crystal  space group  system  theory  remark  calculated band gap [eV]  measured
BePO3F  P3m1  -  r²SCAN  -  7.39  -
rhombohedral RhPd3PtZn5  R3m  -  r²SCAN  -  0.00  -
TbMnSi2  Cmcm  -  PBE  4f levels left out  0.00  -
RbBH4  Fm-3m  -  HSE06  -  6.78  -
monoclinic B2O3  C2  -  r²SCAN  -  7.05  B2O3 (α, hexagonal, P3121): band gap 9.0 eV
tetragonal Tl2HgTe4  I-42d  -  HSE06  -  1.05  -
tetragonal BaMgSi2O6  P4/mmm  -  r2SCAN+U  -  3.90  -
Cu3BS3  C2221  -  HSE06  -  2.10  -
tetragonal AgTcO4  I-42m  -  HSE06  -  2.21  -
tetragonal Li4TeI2  P-42m  -  PBE  -  2.52  -
monoclinic K2V7O11  C2  -  r2SCAN+U  -  0.93  -
monoclinic TaI3Br  C2/m  -  DD-r2SCANH with spin-orbit coupling  -  1.34  -
orthorhombic Bi4O5Se  Cmme  -  r2SCAN+rVV10  -  0.75  -
BePO2F3  Ima2  -  DD-r2SCANH  -  12.40  -
orthorhombic ordered In0.75Al0.25N  Pmn21  start: r²SCAN  GW (G0W0@r2SCAN)  -  1.75  -
PbHfS3  Pnma  -  HSE06  -  1.73  -
orthorhombic Ag2BaSnSe4  I222  -  PBE  -  0.18  band gap 1.42 eV (orthorhombic)
monoclinic VReO6  Pc  -  HSE06  -  1.95  -
Rb2LiSn4  P422  -  PBE  -  0.00  -
orthorhombic Rb2LiCl3  Cmcm  -  HSE06  -  6.58  -
trigonal Cs3Ag(CN)2  P-3m1  -  r²SCAN  -  2.28  -
monoclinic SnTa2O6  C2/c  -  r2SCAN+rVV10  -  2.40  -
tetragonal Sr2Fe3O4Cl2  I4/mmm  -  r²SCAN  -  0.00  -
tetragonal SrSnO3  -  -  r2SCANh  -  3.50  SrSnO3 (Pnma): optical gap 3.88 eV (298 K, direct allowed transition, undoped, UV-visible absorption)